First-principles data

Formula & Symmetry & Functional & Remark & Highest optical phonon frequency at Γ [cm-1] \\
\hline
In5PAs3Sb & No. 44 & DFT (PBEsol) & without LO-TO splitting & 291 \\
La5Ag4Al intermetallic & No. 123 & DFT (PBEsol) & without LO-TO splitting & 209 \\
Cs2InBiI6 & R-3 & DFT (PBEsol) & without LO-TO splitting & 111 \\
Ti5MnRh4 & P4/mmm & DFT (PBEsol) & without LO-TO splitting & 345 \\
Hg4CdSe2Te3 & No. 119 & DFT (PBEsol) & without LO-TO splitting & 157 \\
WTaGe2Si2 & No. 123 & DFT (PBEsol) & without LO-TO splitting & 405 \\
IrPtSn4 intermetallic & No. 123 & PET-MAD-S 1.6 (machine-learned potential) & without LO-TO splitting & 175 \\
V4Cr3 & Cm & SevenNet-l3i5 (machine-learned potential) & without LO-TO splitting & 277 \\
MgY2CoO6 (magnesium yttrium cobalt oxide) & No. 148 & DFT (PBEsol) & without LO-TO splitting & 702 \\
Y5NiAu4 & P4/mmm & SevenNet-l3i5 (machine-learned potential) & without LO-TO splitting & 168 \\
VPt7 & I4/mmm & DFT (PBEsol) & without LO-TO splitting & 216 \\
Y3Sb2Te & No. 164 & PET-OMat-S (machine-learned potential) & without LO-TO splitting & 172 \\
BaSrSi & Pnma & PET-OMat-S+D3(BJ) (machine-learned potential) & without LO-TO splitting & 219 \\
GaBiTeO6 & No. 149 & SevenNet-l3i5 (machine-learned potential) & without LO-TO splitting & 667 \\
NiSbTe & No. 198 & DFT (PBEsol) & without LO-TO splitting & 210 \\
SrLaIn intermetallic & No. 194 & PET-MAD-S 1.6 (machine-learned potential) & without LO-TO splitting & 142 \\